Calculated properties

α-cristobalite SiO2(101) with 4.9 single silanols per nm², reaction O-H* + Sb(OEt)3 → O-Sb(OEt)2* + EtOH (first ligand exchange), 1.63 nm² cell by transition-state theory on r²SCAN+rVV10 (remark: this method missed its lab check on barriers; a lower path may exist) => log10 of the rate constant of crossing the barrier in s⁻¹ (from the adsorbed state, 100 °C) 5.7, log10 of the rate constant of crossing the barrier in s⁻¹ (from the adsorbed state, 200 °C) 7.2, log10 of the rate constant of crossing the barrier in s⁻¹ (from the adsorbed state, 300 °C) 8.1, log10 of the rate constant of crossing the barrier in s⁻¹ (from the adsorbed state, 400 °C) 8.8
Si(001)-(2×1) with all other surface sites capped by Br, reaction SiH3CH3(g) → SiH2CH3* + H* (dissociative adsorption) at the two atoms of one dimer (bare Si and bare Si), 2.36 nm² simulation cell by transition-state theory on rev-vdW-DF2//r²SCAN+rVV10 (remark: r2SCAN+rVV10 missed its lab check on barriers) => log10 of the rate constant of crossing the barrier in s⁻¹ (from the adsorbed state, 800 °C) 11.2, log10 of the rate constant of crossing the barrier in s⁻¹ (from the adsorbed state, 1000 °C) 11.4
otherwise clean Si0.25Ge0.75(001)-2×1, reaction H* + H* → H2(g) (recombinative desorption) at neighbouring atoms of two dimers in one row (Si-H and Si-H), 2.51 nm² cell by transition-state theory on HSE06-D3(BJ)//r²SCAN+rVV10 (remark: r2SCAN+rVV10 missed its lab check on barriers; one random arrangement of the alloy) => log10 of the rate constant of crossing the barrier in s⁻¹ (300 °C) -3.8, log10 of the rate constant of crossing the barrier in s⁻¹ (400 °C) -1.3, log10 of the rate constant of crossing the barrier in s⁻¹ (500 °C) 0.6
OH/H2O-terminated AlN(0001) (3:1 ratio, all topmost Al sites occupied), etch step *Al + *OH + HF(g) + H2O(g) → *Al-F + H2O(g) + H2O(g) (HF turning OH into H2O, with H2O as the proton's relay), lateral cell size: 1.00 nm² by transition-state theory on HSE06-D3(BJ)//r²SCAN+rVV10 (remark: not checked against measurements; a lower path may exist; other bonds change too; the polar slab has an unscreened field; the products lie above the transition state; the surface is metastable, as it has a lower form) => log10 of the rate constant of crossing the barrier in s⁻¹ (from an intermediate, 25 °C) 0.6, log10 of the rate constant of crossing the barrier in s⁻¹ (from an intermediate, 250 °C) 6.1, log10 of the rate constant of crossing the barrier in s⁻¹ (from an intermediate, 600 °C) 9.0
clean Si(001)-(2×1), reaction NH3(g) → NH2* + H* (dissociative adsorption; NH2 goes to the Si atom and H to the Ge atom) at the two atoms of one dimer (bare Si and bare Ge), 2.36 nm² simulation cell by transition-state theory on RPBE//r²SCAN+rVV10 (remark: r2SCAN+rVV10 missed its lab check on barriers) => log10 of the rate constant of crossing the barrier in s⁻¹ (from the adsorbed state, 800 °C) 7.7, log10 of the rate constant of crossing the barrier in s⁻¹ (from the adsorbed state, 1000 °C) 8.6
otherwise H-covered Ge(001)-2×1, strained by −1.5% in its plane, reaction Cl* + H* → HCl(g) (recombinative desorption) at the two atoms of one dimer (Ge-Cl and Ge-H), 2.48 nm² cell by transition-state theory on rev-vdW-DF2//r²SCAN+rVV10 (remark: r2SCAN+rVV10 missed its lab check on barriers; the products lie above the transition state) => log10 of the rate constant of crossing the barrier in s⁻¹ (300 °C) 0.5, log10 of the rate constant of crossing the barrier in s⁻¹ (400 °C) 2.4, log10 of the rate constant of crossing the barrier in s⁻¹ (500 °C) 3.8
hydroxylated MgO (111) surface carrying 13.1 bridging OH per square nanometre, reaction O-Mg(C5H5)* + H2O → O-Mg(OH)* + CpH (co-reactant's ligand exchange; following O-H* + MgCp2 → O-Mg(C5H5)* + CpH; the grafted Mg is bonded to one O and two OH of the surface), 0.91 nm² simulation cell by transition-state theory on rev-vdW-DF2//r²SCAN+rVV10 (remark: r2SCAN+rVV10 missed its lab check on barriers; a lower path may exist; the products lie above the transition state) => log10 of the rate constant of crossing the barrier in s⁻¹ (from the adsorbed state, 300 °C) 6.4, log10 of the rate constant of crossing the barrier in s⁻¹ (from the adsorbed state, 400 °C) 7.4
(0001) surface of β-Si3N4 covered by 6.0 NH2 and 6.0 NH per nm², reaction N-BCl2* + NH3 + NH3 → N-BCl(NH2)* + NH3·HCl (co-reactant's ligand exchange; following N-H* + BCl3 → N-BCl2* + HCl; the grafted B is bonded to one NH of the surface), 1.50 nm² simulation cell by transition-state theory on RPBE//r²SCAN+rVV10 (remark: r2SCAN+rVV10 missed its lab check on barriers; the products lie above the transition state) => log10 of the rate constant of crossing the barrier in s⁻¹ (from the adsorbed state, 100 °C) 8.6, log10 of the rate constant of crossing the barrier in s⁻¹ (from the adsorbed state, 200 °C) 9.4, log10 of the rate constant of crossing the barrier in s⁻¹ (from the adsorbed state, 300 °C) 10.0, log10 of the rate constant of crossing the barrier in s⁻¹ (from the adsorbed state, 400 °C) 10.4
bare amorphous HfO2, reaction HfCl4 → HfCl3* + Cl* (dissociative adsorption), 1.19 nm² cell by transition-state theory on rev-vdW-DF2//r²SCAN+rVV10 (remark: r2SCAN+rVV10 missed its lab check on barriers; a lower path may exist; one patch of a glass that a learned potential made) => log10 of the rate constant of crossing the barrier in s⁻¹ (from the adsorbed state, 100 °C) 6.0, log10 of the rate constant of crossing the barrier in s⁻¹ (from the adsorbed state, 200 °C) 7.4, log10 of the rate constant of crossing the barrier in s⁻¹ (from the adsorbed state, 300 °C) 8.3, log10 of the rate constant of crossing the barrier in s⁻¹ (from the adsorbed state, 400 °C) 8.9
otherwise uncovered Si(001)-2×1 surface, one Sn atom buried just below the reacting site, reaction H* + H* → H2(g) (recombinative desorption) at neighbouring atoms of two dimers in one row (Si-H and Si-H), 2.36 nm² simulation cell by transition-state theory on r²SCAN+rVV10 (remark: this method missed its lab check on barriers) => log10 of the rate constant of crossing the barrier in s⁻¹ (400 °C) -1.3, log10 of the rate constant of crossing the barrier in s⁻¹ (600 °C) 2.1, log10 of the rate constant of crossing the barrier in s⁻¹ (800 °C) 4.2, log10 of the rate constant of crossing the barrier in s⁻¹ (1000 °C) 5.7
hydroxylated hexagonal La2O3(0001), with 10.0 OH per nm², etch step *La + *OH + HBr(g) → *La-Br + H2O(g) (HBr turning OH into H2O), in-plane supercell area: 1.20 nm2 by transition-state theory on r²SCAN+rVV10 (remark: not checked against measurements; a higher saddle may lie on the way; a lower path may exist; the products lie above the transition state; the saddle covers only a later part of the step; the saddle may be that of another motion; the surface has many forms, and lower ones may exist; the surface is metastable, as it has a lower form) => log10 of the rate constant of crossing the barrier in s⁻¹ (from the start of the path, 25 °C) -0.3, log10 of the rate constant of crossing the barrier in s⁻¹ (from the start of the path, 250 °C) 5.4, log10 of the rate constant of crossing the barrier in s⁻¹ (from the start of the path, 600 °C) 8.5
H-terminated Si0.75Ge0.25(001)-(2×1) apart from the reaction site, pseudomorphically strained to Si (−1.0%), reaction SiHCl3(g) → SiHCl2* + Cl* (dissociative adsorption) at the two atoms of one dimer (bare Si and bare Si), 2.36 nm² simulation cell by transition-state theory on r²SCAN+rVV10 (remark: this method missed its lab check on barriers; one random arrangement of the alloy) => log10 of the rate constant of crossing the barrier in s⁻¹ (from the adsorbed state, 800 °C) 10.9, log10 of the rate constant of crossing the barrier in s⁻¹ (from the adsorbed state, 1000 °C) 11.0
amorphous InGaZnO4 with a surface OH concentration of 6.9 per nm², reaction O-H* + Si(OEt)4 → O-Si(OEt)3* + EtOH (first ligand exchange), 1.16 nm² simulation cell by transition-state theory on HSE06-D3(BJ)//r²SCAN+rVV10 (remark: r2SCAN+rVV10 missed its lab check on barriers; a more strongly bound state lies off this path; one patch of a glass that a learned potential made) => log10 of the rate constant of crossing the barrier in s⁻¹ (from the adsorbed state, 100 °C) 3.9, log10 of the rate constant of crossing the barrier in s⁻¹ (from the adsorbed state, 200 °C) 5.6, log10 of the rate constant of crossing the barrier in s⁻¹ (from the adsorbed state, 300 °C) 6.7, log10 of the rate constant of crossing the barrier in s⁻¹ (from the adsorbed state, 400 °C) 7.5
InP(100)-(2×2), ending in P dimers with one H each, etch step *In + *PH + HF(g) + NH3(g) → *In-F + *PH-H + NH3(g) (HF splitting its H-F bond over In and PH, with NH3 as the proton's relay), in-plane supercell area: 1.39 nm2 by transition-state theory on HSE06-D3(BJ)//r²SCAN+rVV10 (remark: not checked against measurements) => log10 of the rate constant of crossing the barrier in s⁻¹ (from the adsorbed state, 25 °C) -2.4, log10 of the rate constant of crossing the barrier in s⁻¹ (from the adsorbed state, 250 °C) 3.9, log10 of the rate constant of crossing the barrier in s⁻¹ (from the adsorbed state, 600 °C) 7.3
hydroxylated (0001) surface of wurtzite-type ZnO, bearing 5.6 bridging OH groups per square nanometre, reaction O-H* + O-ZnEt* → (O)2Zn* + C2H6 (later ligand exchange; following O-H* + ZnEt2 → O-ZnEt* + C2H6; the grafted Zn is bonded to one O and one OH of the surface), 1.08 nm² simulation cell by transition-state theory on HSE06-D3(BJ)//r²SCAN+rVV10 (remark: r2SCAN+rVV10 missed its lab check on barriers; may be largely strain; the polar slab has an unscreened field) => log10 of the rate constant of crossing the barrier in s⁻¹ (100 °C) -7.7, log10 of the rate constant of crossing the barrier in s⁻¹ (200 °C) -3.6, log10 of the rate constant of crossing the barrier in s⁻¹ (300 °C) -0.9, log10 of the rate constant of crossing the barrier in s⁻¹ (400 °C) 1.0
5-coordinated surface site of ScF3 (100), ligand transfer F* + AlCl(CH3)2 → CH3* + AlFCl(CH3), which hands CH3 to a top Sc atom (originally bonded to 5 F), in-plane supercell area: 1.62 nm2 by transition-state theory on rev-vdW-DF2//r²SCAN+rVV10 (remark: r2SCAN+rVV10 missed its lab check on barriers; a higher saddle may lie on the way; a lower path may exist; the barrier may be largely the molecule's release from another site; the products lie above the transition state) => log10 of the rate constant of crossing the barrier in s⁻¹ (from the adsorbed state, 150 °C) 1.7, log10 of the rate constant of crossing the barrier in s⁻¹ (from the adsorbed state, 250 °C) 3.6, log10 of the rate constant of crossing the barrier in s⁻¹ (from the adsorbed state, 350 °C) 4.8
clean 2×1-reconstructed Si(001) surface with one P impurity just beneath the reaction site, reaction SiH3CH3(g) → SiH2CH3* + H* (dissociative adsorption) at the two atoms of one dimer (bare Si and bare Si), 2.36 nm² simulation cell by transition-state theory on r²SCAN+rVV10 (remark: this method missed its lab check on barriers) => log10 of the rate constant of crossing the barrier in s⁻¹ (from the adsorbed state, 800 °C) 10.8, log10 of the rate constant of crossing the barrier in s⁻¹ (from the adsorbed state, 1000 °C) 11.0
clean Ge(001)-2×1, reaction Sb (adatom) + Ge (top layer) → Sb (top layer) + Ge (adatom) (an adatom's exchange into the top layer), 2.56 nm² cell by transition-state theory on r²SCAN+rVV10 (remark: not checked against measurements) => log10 of the rate constant of crossing the barrier in s⁻¹ (300 °C) 5.4, log10 of the rate constant of crossing the barrier in s⁻¹ (400 °C) 6.5, log10 of the rate constant of crossing the barrier in s⁻¹ (500 °C) 7.3
hydroxylated α-Al2O3(0001) with 15.3 bridging OH/nm², reaction O-H* + O-AlEt2* → (O)2AlEt* + C2H6 (later ligand exchange; following O-H* + AlEt3 → O-AlEt2* + C2H6; the grafted Al is bonded to one O and one OH of the surface), 1.37 nm² simulation cell by transition-state theory on HSE06-D3(BJ)//r²SCAN+rVV10 (remark: r2SCAN+rVV10 missed its lab check on barriers) => log10 of the rate constant of crossing the barrier in s⁻¹ (100 °C) 3.9, log10 of the rate constant of crossing the barrier in s⁻¹ (200 °C) 5.9, log10 of the rate constant of crossing the barrier in s⁻¹ (300 °C) 7.1, log10 of the rate constant of crossing the barrier in s⁻¹ (400 °C) 8.1
bare Co(0001), reaction SiMe3* → SiMe2* + Me* (further dissociation; following SiMe3(NMe2) → SiMe3* + NMe2*; the grafted Si is bonded to three Co of the surface), 0.84 nm² cell by transition-state theory on rev-vdW-DF2//r²SCAN+rVV10 (remark: not checked against measurements) => log10 of the rate constant of crossing the barrier in s⁻¹ (100 °C) 7.0, log10 of the rate constant of crossing the barrier in s⁻¹ (200 °C) 8.1, log10 of the rate constant of crossing the barrier in s⁻¹ (300 °C) 8.8, log10 of the rate constant of crossing the barrier in s⁻¹ (400 °C) 9.3
Ru(0001) with its terrace covered by 1.0 Cl per nm², etch step *RuO2 + *Cl → RuO2Cl(g) (the Ru is an adatom, and takes Cl from the terrace), in-plane supercell area: 1.01 nm2 by transition-state theory on RPBE//r²SCAN+rVV10 (remark: not checked against measurements; a structure isn't fully relaxed; its electronic state is in doubt; the products lie above the transition state) => log10 of the rate constant of crossing the barrier in s⁻¹ (from the start of the path, 25 °C) -3.8, log10 of the rate constant of crossing the barrier in s⁻¹ (from the start of the path, 250 °C) 3.7, log10 of the rate constant of crossing the barrier in s⁻¹ (from the start of the path, 600 °C) 7.7
GaN(10-10) with Ga-NH2 and N-H surface groups, one on each top Ga and N atom, reaction N-H* + Hf(NMe2)4 → N-Hf(NMe2)3* + HNMe2 (first ligand exchange), 0.99 nm² simulation cell by transition-state theory on rev-vdW-DF2//r²SCAN+rVV10 (remark: r2SCAN+rVV10 missed its lab check on barriers) => log10 of the rate constant of crossing the barrier in s⁻¹ (from the adsorbed state, 100 °C) 4.0, log10 of the rate constant of crossing the barrier in s⁻¹ (from the adsorbed state, 200 °C) 5.7, log10 of the rate constant of crossing the barrier in s⁻¹ (from the adsorbed state, 300 °C) 6.8, log10 of the rate constant of crossing the barrier in s⁻¹ (from the adsorbed state, 400 °C) 7.5
clean Ge(001)-(2×1), reaction C (second layer) + Ge (top layer) → C (top layer) + Ge (second layer) (direct exchange between the top two layers; the two bonded atoms swap places directly, with no adatom or vacancy to help), 2.56 nm² simulation cell by transition-state theory on RPBE//r²SCAN+rVV10 (remark: not checked against measurements) => log10 of the rate constant of crossing the barrier in s⁻¹ (300 °C) -3.0, log10 of the rate constant of crossing the barrier in s⁻¹ (400 °C) -0.6, log10 of the rate constant of crossing the barrier in s⁻¹ (500 °C) 1.2
clean Ge-terminated Si(001)-(2×1), reaction Al (adatom) + Ge (top layer) → Al (top layer) + Ge (adatom) (an adatom's exchange into the top layer), 2.36 nm² simulation cell by transition-state theory on rev-vdW-DF2//r²SCAN+rVV10 (remark: not checked against measurements) => log10 of the rate constant of crossing the barrier in s⁻¹ (400 °C) 8.9, log10 of the rate constant of crossing the barrier in s⁻¹ (600 °C) 9.8, log10 of the rate constant of crossing the barrier in s⁻¹ (800 °C) 10.4, log10 of the rate constant of crossing the barrier in s⁻¹ (1000 °C) 10.8